Computed values

ωB97M-V/SMD//B3LYP-D4 gives the first transition state in the aqueous cleavage of the Si-O bond of Si(OH)F2-OH by HF with H3PO4 (3 further explicit waters, etchant at 1 mol/L, its parts already together, associative path; at this point: Si-F forms) a Wiberg bond order (WBO) of the silicon–oxygen bond to the leaving group of 0.76, an IAO atomic charge at the Si centre of 2.01 e, a partial charge on the leaving oxygen from intrinsic atomic orbital analysis of -0.92 e and a forming-bond Si–F Wiberg index of 0.20.
ωB97M-V/SMD//B3LYP-D4 gives the second intermediate in the aqueous cleavage of the Si-O bond of Si(OH)F2-OH by HF with HCl (3 further explicit waters, etchant at 1 mol/L, its parts already together, associative path; at this point: adduct) a Wiberg bond order (WBO) of the silicon–oxygen bond to the leaving group of 0.43, an IAO atomic charge at the Si centre of 2.05 e and a partial charge on the leaving oxygen from intrinsic atomic orbital analysis of -0.71 e.